Simulation summary

Within DFT-HSE06, the (110) Ti3TaRu4 surface (P4/mmm) (d_slab = 6.5 Å) is found to have a theoretical band gap of 0.00 eV. Within DFT (LDA), a neutral hydrogen vacancy defect in CaZnPH (P6_3mc) (32-atom simulation cell) (remark: doubtful: the moment doesn't fit the electron count, so bands are partly filled on this k-mesh) is found to have a total spin magnetic moment of the cell of 0.886 μB and a maximum site-projected spin moment of 0.297 μB. A bismuth substitutional on scandium (6-fold site) in Sc7CBr12 (R3) (doped with 7.14% bismuth) was studied in DFT-r2SCAN, where its a-axis length equals 13.87 Å, its lattice constant c equals 9.530 Å, its average distance from the impurity site to the 6 nearest atoms equals 3.086 Å and its relative change in volume per atom equals 4.241 %. Within TM, Cs2AuAs (Cmcm) is found to have a theoretical largest gap near EF of 0.870 eV and a theoretical HOMO-LUMO gap of 0.870 eV. Within SevenNet-l3i5 (machine-learned potential), the (010) HCdOF surface (Pmn2_1) (d_slab = 11.0 Å) is found to have a surface energy γ of 0.31 J m-2. A (010) thin film of Ru3Ga2Al (~13 Å thick ({110} of the parent cubic lattice), outermost Ga replaced by In) was studied in DFT-PBEsol, where its mean NN distance equals 2.580 Å, its vertical height h between the lowest and highest atoms equals 11.68 Å and its distance from a substituted site to the nearest host atom in the film equals 2.697 Å. Within DFT (LDA), CaOCl (C2/m) is found to have a hole eff. mass (directional harmonic avg.) of 2.357 m_0. HfVF6 (Fm-3m) was studied in r²SCAN+rVV10, where its maximum site-projected spin moment equals 2.404 μB. AgAuAl2O4 (C2/m) was studied in DFT-HSE06, where its theoretical band gap equals 2.09 eV. Within HSEsol, the (100) ThCuPO surface (P4/nmm) (d_slab = 3.9 Å) is found to have a theoretical minimum vertical band gap of 0.501 eV. CsZn2BO3Cl2 (R32) was studied in PBEsol+D3, where its K0 equals 37 GPa. Within DFT-r2SCAN, the (110) Ba2SrMg surface (P4mm) (d_slab = 12.0 Å) (remark: doubtful) is found to have a near-Fermi-level density of states (DOS, window half-width ≈ 0.2 eV) of 1.390 states/eV per atom. The (110) surface of PdAl (P213) (6.9 Å film) was studied in DFT-HSE06, where its theoretical band gap equals 0.00 eV. A tantalum substitutional on vanadium in Nb2VO6 (P4_2/mnm) (1-in-4 replacement) was studied in DFT-PBEsol (remark: not the ground state), where its near-Fermi-level density of states (DOS, window half-width ≈ 0.4 eV) equals 0.430 states/eV per atom, its spin polarisation of the electronic states near the Fermi level equals 20.11 %, its total spin magnetic moment of the cell equals 5.527 μB and its maximum site-projected spin moment equals 1.336 μB. TiIrO4 (I4_1md) was studied in DFT-r2SCAN, where its mass density equals 7.943 g/cm3, its mean NN distance equals 1.938 Å, its a-axis length equals 6.508 Å, its lattice constant c equals 6.004 Å and its mean bond length at the Ti site for 6-fold coordination equals 1.957 Å. Within DFT (LDA), Ga3P2As (Cc) is found to have a theoretical band gap of 1.15 eV. A zinc substitutional on aluminum (site 1 of 2) in Ti3TaAl4 (C2/m) (1-in-16 replacement) was studied in rev-vdW-DF2, where its near-Fermi-level density of states (DOS, window half-width ≈ 0.4 eV) equals 0.782 states/eV per atom. Within BEEF-vdW, the (100) BaZn2Si2 surface (I4/mmm) (d_slab = 8.9 Å) is found to have a vacuum work function of 3.42 eV. Pt10SeS7 (P1) was studied in DFT-HSE06, where its theoretical band gap equals 0.00 eV. the (11-20) HgGa4Sb4Te surface (R3m) (d_slab = 6.5 Å) was studied in DFT (LDA) (remark: doubtful: it includes the strain energy of another functional's geometry), where its surface energy γ equals 0.55 J m-2. Within SevenNet-l3i5 (machine-learned potential), CsPbInBr5Cl (P1) is found to have a K0 of 8 GPa. Within DFT-r2SCAN, a (10-10) thin film of ZrTiMn4 (thickness ~12 Å, Co replacing the outermost Mn atoms) (remark: doubtful) is found to have a vacuum work function of 3.72 eV. Within GFN1-xTB (tight binding), a germanium substitutional on niobium (site 1 of 2) in niobium diselenide (P6_3/mmc) (1-in-12 replacement) (remark: doubtful: it relaxed to a cell whose proportions differ from the given one's by over 8%) is found to have a near-Fermi-level density of states (DOS, window half-width ≈ 0.4 eV) of 1.029 states/eV per atom. Within MGGAC, Cs2AlH5 (P4/mmm) is found to have an electron effective mass m* of 0.66 m_0.